Computed values

crystal, system, method, remark, ¹⁷O isotropic hfcc [MHz], oxygen-17 principal hyperfine parameter A of smallest magnitude [MHz], principal value of A(¹⁷O) with the second-largest magnitude [MHz], principal value of A(¹⁷O) with the largest magnitude [MHz]
amorphous In-Ga-Zn oxide (In:Ga:Zn = 1:4:1), "O atom (neighbours Ga at 1.98 Å (which has 6 O), Ga at 1.99 Å (4 O), In at 2.12 Å (4 O), In at 2.20 Å (5 O); 2.56 Å from the defect) at an O vacancy holding one H (charge 0; as H on metal; the missing O was bonded to 1 In and 2 Ga; nearest metals Ga at 1.7 Å, Ga at 2.1 Å, In at 3.0 Å, Ga at 3.2 Å and Ga at 3.3 Å)", r2SCAN, not checked against measurements; a learned potential made the glass; it may ionize in a larger cell; this form is never the stable one in HSE06, -100, -87.0, -87.0, -126